DFT results

Crystal & Space group & System & Method & Electron work function [eV] \\
\hline
protactinium monocarbide & Cmcm & (010) surface & r2SCAN+rVV10 & 2.6 \\
δ-titanium hydride & Fm$\bar{3}$m & (111) surface & r2SCAN+rVV10 & 4.1 \\
PtBe$_5$ intermetallic & F$\bar{4}$3m & (100) surface & r2SCAN+rVV10 & 4.7 \\
B2 C2 Ca1 & I4/mcm & (001) surface & r2SCAN+rVV10 & 1.7 \\
rubidium copper antimonide (RbCu$_6$Sb$_2$) & R$\bar{3}$m & (0001) surface & r2SCAN & 1.4 \\
Ni6Co3S8 & R-3m & (0001) surface, no spin & PBE & 5.3 \\
BaIr$_2$Al$_2$ intermetallic & P4/nmm & (100) surface & PBE & 3.5 \\
PtGa & P213 & (210) surface & r2SCAN & 4.8 \\